crystal & space group & theory & result \\
\hline
Cd3PClI2 & Pm & DFT (r2SCAN) & heat of formation -0.73 eV/atom \\
Ga2ZnSSe3 & P1 & DFT (PBEsol) & atomic volume 22.7 A^3/atom \\